Simulation summary

When an O atom (in a molecule with no bond to the surface; bonded to C; one of 2 alike) of intact adsorbed CoCp(CO)2 on amorphous SiO$_{2}$ bearing 4.1 OH groups per square nanometer (adsorption density 0.69 nm⁻²) is calculated with r2SCAN on r2SCAN+rVV10 geometries (remark: one small patch, and a learned potential made the glass; the surface is metastable, as it has a lower form), the ground-state q$_{Bader}$(O) is -1.14 e, the final-state partial charge on O from Bader analysis, including the charge of the core hole is -0.67 e, the adsorbate's uptake of Bader electrons in response to core ionisation (overstates the charge transfer) is 0.05 and the difference between the highest and lowest initial-state O 1s shifts of like atoms is 0.20 eV.
When interstitial H next to interstitial O in monoclinic HfO2 (space group P21/c) (charge +1, on the O site with 3 Hf at 2.04 to 2.14 Å) is calculated with r²SCAN, the atoms-in-molecules (AIM) charge of one oxygen atom 3.8 Å from the defect's center is -1.36 e, the atoms-in-molecules (AIM) charge of one oxygen atom 3.9 Å from the defect's center is -1.28 e, the atoms-in-molecules (AIM) charge of one hafnium atom 4.1 Å from the defect's center is 2.65 e and the atoms-in-molecules (AIM) charge of one oxygen atom 4.3 Å from the defect's center is -1.34 e.
When an O atom (bonded to C, and to Al of the surface) of intact adsorbed EtCOOH on clean α-Al$_{2}$O$_{3}$(0001) (adsorption density 0.73 nm⁻²) is calculated with r2SCAN on r2SCAN+rVV10 geometries (remark: at best metastable, as a reacted form is lower), the ground-state q$_{Bader}$(O) is -1.31 e.
When a surface O atom (bonded to 2 Zr, and to Si of the adsorbate; 0.1 Å above the adsorbate-free surface's top heavy atom) beside reacted SiHMe3 (split into C3H9Si (on O) and H (on Zr)) on clean monoclinic ZrO$_{2}$($\bar{1}$11) surface (adsorption density 0.75 nm⁻²) is calculated with r2SCAN on r2SCAN+rVV10 geometries (remark: other products may be lower), the ground-state q$_{Bader}$(O) is -1.50 e and the final-state partial charge on O from Bader analysis, including the charge of the core hole is -0.89 e.